First-principles data

LiSr2IrO6 [I4/m]; PBE; density: 6.27 g/cm³; energy above competing phases: -91 meV/atom; cohesive energy: 4.93 eV/atom; states at Fermi level: 0.63 per eV per atom